1. PdNb2S6, 2D form, both in-plane lattice constants changed by -2%: MACE-MPA-0 (machine-learned potential) energy relative to the unstrained structure 10.52 meV atom⁻¹, mean in-plane 2D stress (positive = tensile) -2.533 N/m
2. Ba2AgSb (Fm-3m), +1% biaxial (110) strain at constant perpendicular cell length: PBE+D3(BJ) energy relative to the unstrained structure 1.625 meV atom⁻¹, average in-plane normal stress (+ tensile, − compressive) 0.723 GPa
3. TaWMo2C4 (P-6m2), +1.5% uniaxial strain parallel to [1-100]: PET-OMat-S (machine-learned potential) energy relative to the unstrained structure 1.146 meV atom⁻¹, axial stress under uniaxial loading (tensile positive) 1.957 GPa
4. MgLa2TiO6 (P2_1/c), +1.6% uniaxial strain parallel to [100]: CHGNet 0.3.0 (machine-learned potential) energy relative to the unstrained structure 1.612 meV atom⁻¹, axial stress under uniaxial loading (tensile positive) 2.487 GPa
5. CaCH2O3Cl (C2/m), under biaxial strain of -1% in the (001) plane: r2SCAN energy relative to the unstrained structure 1.349 meV atom⁻¹, average in-plane normal stress (+ tensile, − compressive) -1.555 GPa
6. orthorhombic Ag2Se, under biaxial strain of +1.5% in the (001) plane: r2SCAN energy relative to the unstrained structure 1.565 meV atom⁻¹, average in-plane normal stress (+ tensile, − compressive) 0.849 GPa
7. Ba2SrPbO (P4/mmm), under biaxial strain of +1.2% in the (001) plane: PBE (remark: doubtful) energy relative to the unstrained structure 1.713 meV atom⁻¹
8. AgCdVO4 (Pnma), -3.6% [001] uniaxial strain, lateral dimensions fixed: SevenNet-0 (machine-learned potential) energy relative to the unstrained structure 6.849 meV atom⁻¹, axial stress under uniaxial loading (tensile positive) -4.394 GPa
9. Al4P2AsSb (Pmm2), +2% uniaxial strain parallel to [010]: LDA energy relative to the unstrained structure 2.989 meV atom⁻¹, axial stress under uniaxial loading (tensile positive) 2.114 GPa
10. NiFe (R-3m), +1.5% biaxial strain in the (0001) plane, other dimensions held: PBEsol (remark: doubtful) energy relative to the unstrained structure 6.479 meV atom⁻¹
11. Ruddlesden-Popper Sr2TiO4, +1% uniaxial strain parallel to [100]: LDA energy relative to the unstrained structure 0.942 meV atom⁻¹, axial stress under uniaxial loading (tensile positive) 2.454 GPa
12. B2O3 (R-3c), under biaxial strain of +1% in the (0001) plane: r2SCAN+rVV10 energy relative to the unstrained structure 1.788 meV atom⁻¹, average in-plane normal stress (+ tensile, − compressive) 3.579 GPa
13. WMoO6 (Pmm2), under biaxial strain of +2% in the (010) plane: PET-OMat-S (machine-learned potential) energy relative to the unstrained structure 12.48 meV atom⁻¹, average in-plane normal stress (+ tensile, − compressive) 6.536 GPa
14. Ga4TeSe2S (R3m), under biaxial strain of +4.5% in the (0001) plane: PET-OMAD-S+D3(BJ) (machine-learned potential) energy relative to the unstrained structure 29.37 meV atom⁻¹, average in-plane normal stress (+ tensile, − compressive) 4.164 GPa
15. Al2NP (R3m), +1% uniaxial strain along [1-100]: LDA energy relative to the unstrained structure 0.497 meV atom⁻¹, axial stress under uniaxial loading (tensile positive) 1.223 GPa
16. CdZnSnO4 (Pmma), +1.6% biaxial strain in the (001) plane, other dimensions held: SevenNet-0 (machine-learned potential) energy relative to the unstrained structure 6.125 meV atom⁻¹, average in-plane normal stress (+ tensile, − compressive) 4.425 GPa
17. SnGeO4 (Cmmm), +2% uniaxial strain parallel to [001]: PET-MAD-S 1.6 (machine-learned potential) energy relative to the unstrained structure 4.449 meV atom⁻¹, axial stress under uniaxial loading (tensile positive) 6.561 GPa
18. GeSi5 (Cm), under biaxial strain of +1.2% in the (001) plane: Tersoff (force field) energy relative to the unstrained structure 3.018 meV atom⁻¹, average in-plane normal stress (+ tensile, − compressive) 1.780 GPa
19. PbSiF6 (R-3), under biaxial strain of +1% in the (10-10) plane: SevenNet-0 (machine-learned potential) energy relative to the unstrained structure 0.330 meV atom⁻¹, average in-plane normal stress (+ tensile, − compressive) 0.341 GPa
20. PtPd2NiSi4 (Pm), +2.25% [010] uniaxial strain, lateral dimensions fixed: MACE-MPA-0 (machine-learned potential) energy relative to the unstrained structure 3.593 meV atom⁻¹, axial stress under uniaxial loading (tensile positive) 3.511 GPa
21. Au3Cu3Sn2 (P-6m2), under biaxial strain of -1% in the (0001) plane: r2SCAN (remark: doubtful) energy relative to the unstrained structure 0.892 meV atom⁻¹
22. CoNi3Si4 (R3), -1.5% biaxial strain in the (0001) plane: MACE-MPA-0 (machine-learned potential) energy relative to the unstrained structure 5.084 meV atom⁻¹, average in-plane normal stress (+ tensile, − compressive) -5.043 GPa
23. Ni2CuSn (Ama2), +2.4% biaxial (001) strain at constant perpendicular cell length: PET-MAD-S 1.6 (machine-learned potential) energy relative to the unstrained structure 14.89 meV atom⁻¹, average in-plane normal stress (+ tensile, − compressive) 7.258 GPa
24. GaAlAs2 (Cm), +1.6% uniaxial strain along [100]: GFN1-xTB (tight binding) energy relative to the unstrained structure 1.623 meV atom⁻¹, axial stress under uniaxial loading (tensile positive) 1.424 GPa
25. MAX-phase Ti2CGe, +1% uniaxial strain parallel to [0001]: r2SCAN energy relative to the unstrained structure 1.046 meV atom⁻¹, axial stress under uniaxial loading (tensile positive) 2.639 GPa
26. Co2Ni2Cu4Al7 (P3m1), under biaxial strain of -1.2% in the (0001) plane: EAM (force field) energy relative to the unstrained structure 2.336 meV atom⁻¹, average in-plane normal stress (+ tensile, − compressive) -2.057 GPa
27. SrPbGe2O6 (P4/mmm), +0.75% uniaxial strain parallel to [001]: SevenNet-0 (machine-learned potential) energy relative to the unstrained structure 0.357 meV atom⁻¹, axial stress under uniaxial loading (tensile positive) 1.300 GPa
28. columbite TiO2, under biaxial strain of -1.2% in the (010) plane: Buckingham (force field) energy relative to the unstrained structure 3.375 meV atom⁻¹, average in-plane normal stress (+ tensile, − compressive) -4.545 GPa
29. WTiO4 (Cmmm), [100]–[001] shear strain: +3.6%: PET-OMat-S (machine-learned potential) (remark: doubtful: it relaxed to a cell whose proportions differ from the given one's by over 8%) energy relative to the unstrained structure 3.460 meV atom⁻¹, tangential stress 2.637 GPa
30. LaH2F (P6/mmm), -2% uniaxial strain along [11-20]: WC energy relative to the unstrained structure 2.113 meV atom⁻¹, axial stress under uniaxial loading (tensile positive) -2.050 GPa
31. HfNb2TiC4 (C2/m), under biaxial strain of -1% in the (100) plane: MACE-MPA-0 (machine-learned potential) energy relative to the unstrained structure 4.033 meV atom⁻¹, average in-plane normal stress (+ tensile, − compressive) -5.751 GPa
32. HgFeAl4Se8 (F-43m), under biaxial strain of +1.5% in the (001) plane: PET-OMat-S+D3(BJ) (machine-learned potential) energy relative to the unstrained structure 2.013 meV atom⁻¹, average in-plane normal stress (+ tensile, − compressive) 0.967 GPa